Computed values

Crystal  Space group  System  Theory  Remark  Result
Mo(110) with half a monolayer of O adsorbed at three-fold hollows in a (2×1) pattern  -  C atom (bonded to O and W; one of 5 alike) of intact adsorbed W(CO)6, surface coverage 0.89 nm⁻²  r2SCAN on r2SCAN+rVV10 geometries  at best metastable, as a reacted form is lower; a charge-transfer final state, so the main line may lie higher  C Bader charge (core-hole state, incl. hole charge) 0.20 e; extra electrons in the adsorbate's Bader volumes with the core hole relative to the ground state (overestimate of charge transfer) 0.85
clean W(110) surface  -  C atom (bonded to 3 F and C; C-F 1.34 to 1.35 Å, C-C 1.51 Å) of intact adsorbed hexafluoroacetylacetone (enol), surface coverage 0.88 nm⁻²  r2SCAN on r2SCAN+rVV10 geometries  -  atoms-in-molecules (AIM) charge on C in the ground state 1.81 e; C Bader charge (core-hole state, incl. hole charge) 0.82 e; extra electrons in the adsorbate's Bader volumes with the core hole relative to the ground state (overestimate of charge transfer) 0.62
O(2×2)/Ru(0001) surface with hcp-site O at 1/4 ML coverage  -  C atom (in C9H15Pt; bonded to 2 H and C, and to 2 Ru of the surface) of the adsorbed product of the step Pt(MeCp)Me3 → C9H15Pt* + H* (Pt(MeCp)Me3 dissociates at a C-H bond of the ring's methyl), surface coverage 0.99 nm⁻²  r2SCAN on r2SCAN+rVV10 geometries  the product may have lower forms  atoms-in-molecules (AIM) charge on C in the ground state -0.19 e; C Bader charge (core-hole state, incl. hole charge) -1.13 e; extra electrons in the adsorbate's Bader volumes with the core hole relative to the ground state (overestimate of charge transfer) 0.76
4H-SiC  P63mc  interstitial Si, 4H polytype, charge +4, atom: C with 5 Si at 1.83 to 2.02 Å, 1.8 Å from the defect  DFT (r2SCAN)  -  QTAIM atomic charge of C in the ground state -2.87 e; C Bader charge variation ΔQ with respect to the perfect lattice -0.14 e
hydroxylated alpha-phase Al2O3 (0001) with 15.3 × 10¹⁴ bridging OH groups per cm²  -  C atom (in C3H9Al, which has no bond to the surface; bonded to 3 H and Al; one of 3 alike) of the adsorbed product of the step O-SiMe3* + Al2Me6 → O-Al2Me5* + SiMe4 (earlier: SiMe3(NMe2) binds at O-H and loses NMe2 as HNMe2), surface coverage 0.73 nm⁻²  r2SCAN on r2SCAN+rVV10 geometries  the product may have lower forms  atoms-in-molecules (AIM) charge on C in the ground state -0.72 e; C Bader charge (core-hole state, incl. hole charge) -1.38 e; extra electrons in the adsorbate's Bader volumes with the core hole relative to the ground state (overestimate of charge transfer) 0.07; CLS_max − CLS_min for C 1s over like atoms (initial state) 0.34 eV
amorphous InGaZnO4 with 6.9 OH per nm²  -  C atom (bonded to H, 2 C and Zr; one of 5 alike) of intact adsorbed ZrCp(NMe2)3, coverage 0.86 per nm²  r2SCAN on r2SCAN+rVV10 geometries  one small patch, and a learned potential made the glass; the surface is metastable, as it has a lower form; at best metastable, as a reacted form is lower  atoms-in-molecules (AIM) charge on C in the ground state -0.09 e; C Bader charge (core-hole state, incl. hole charge) -1.27 e; extra electrons in the adsorbate's Bader volumes with the core hole relative to the ground state (overestimate of charge transfer) 0.17; CLS_max − CLS_min for C 1s over like atoms (initial state) 0.07 eV
β-Si3N4(0001) with 6.0 NH2 and 6.0 NH per nm²  -  C atom (bonded to H, 2 C and Mg; one of 7 alike) of intact adsorbed MgCp2, coverage 0.67 per nm²  r2SCAN on r2SCAN+rVV10 geometries  partly dissociated, with a bond stretched by over 18%  atoms-in-molecules (AIM) charge on C in the ground state -0.11 e; C Bader charge (core-hole state, incl. hole charge) -1.26 e; extra electrons in the adsorbate's Bader volumes with the core hole relative to the ground state (overestimate of charge transfer) 0.08; CLS_max − CLS_min for C 1s over like atoms (initial state) 0.34 eV
bare CoSi2(111), ending in a Si-Co-Si trilayer  -  C atom (bonded to 2 O and C, and to Si of the surface) of intact adsorbed CF3COOH, coverage 0.91 per nm²  r2SCAN on r2SCAN+rVV10 geometries  at best metastable, as a reacted form is lower  atoms-in-molecules (AIM) charge on C in the ground state 0.51 e; C Bader charge (core-hole state, incl. hole charge) -0.19 e; extra electrons in the adsorbate's Bader volumes with the core hole relative to the ground state (overestimate of charge transfer) 0.61